Computed values

| compound | space group | case | theory | remark | result |
|---|---|---|---|---|---|
| hexagonal niobium disilicide (NbSi2) | P6222 | Mo interstitial migration | r2SCAN | - | QTAIM charge of Mo in the ground-state configuration -0.14 e; magnetic moment of Mo in the lowest-energy state 0 μ_B; defect relaxation volume in the ground state 20.0 Å^3; shortest Mo–Si interatomic distance in the most stable configuration 2.34 Å; shortest Mo–Nb interatomic distance in the most stable configuration 2.56 Å |
| amorphous Al2O3 between Mo(110) electrodes with 6.2 more O per nm² | - | Mo atom (bonded to 1 O at 2.19 Å, 9 Mo at 2.61 to 3.12 Å and 1 Y at 3.46 Å; bonded to the added Y; in the electrode's outer plane) at Y on Al's site (2.4 Å into the amorphous Al2O3 from the electrode's outer plane) in a stack | r2SCAN | one small model of the interface; the stack has a lower, rebuilt form | ground-state Bader charge of Mo 0.14 e |
| pristine wurtzite ZnO(10-10) | - | Mo atom (bonded to 6 F, and to O of the surface) of intact adsorbed MoF6, adsorption density 0.75 nm⁻² | r²SCAN on r²SCAN+rVV10 geometries | at best metastable, as a reacted form is lower; a bond of the surface opens | ground-state Bader charge of Mo 3.06 e |
| bare Mo(110) | - | surface Mo atom (bonded to 10 Mo, and to O of the adsorbate; level with the adsorbate-free surface's top heavy atom; one of 2 alike) beside reacted SO2 (split into 2 × O (on Mo) and S (on Mo)), coverage 0.89 per nm² | r²SCAN on r²SCAN+rVV10 geometries | other products may be lower | ground-state Bader charge of Mo 0.33 e; Mo Bader charge (core-hole state, incl. hole charge) -0.11 e; spread of initial-state Mo 3d5/2 binding-energy shifts over like sites (maximum minus minimum) 0.20 eV |
| cubic indium oxide | - | Mo–O defect pair (Mo_In–O_i), charge +3, on the In site with 6 O at 2.13 to 2.23 Å, atom: Mo with 7 O at 1.84 to 2.10 Å, part of the defect | r2SCAN | - | ground-state Bader charge of Mo 2.76 e |
| cubic copper (Cu) | Fm-3m | cleavage along a (100) plane doped with Mo at Cu sites, 1 Mo per 4 primitive in-plane unit cells (planar density 3.92 × 10¹⁴ cm⁻²), electrically neutral cell, fracture plane between layers 1.79 Å apart, Mo inside the crystal before fracture | r2SCAN | - | q_Bader(Mo) 0.52 e; shortest molybdenum-copper distance 2.527 Å |
| 2H-molybdenum disulfide | P63/mmc | Cl–P defect pair (Cl_S–P_S), 2H polytype, at the measured lattice, charge 0, atom: Mo with 4 S at 2.39 to 2.40 Å, 1 P at 2.43 Å and 1 Cl at 2.46 Å, 2.4 Å from the defect | r2SCAN | - | ground-state Bader charge of Mo 1.15 e; Bader charge difference Δq of Mo (defective minus pristine crystal) -0.09 e |
| tetragonal Ta4N5 | I4/m | Mo interstitial migration | r2SCAN | - | QTAIM (Bader) net atomic charge of Mo at the saddle point 1.17 e; local magnetic moment on Mo in the transition state 0 μ_B; relaxation volume ΔV_rel at the transition state 16.1 Å^3; shortest Mo–N separation in the transition-state geometry 2.12 Å; shortest Mo–Ta separation in the transition-state geometry 2.72 Å |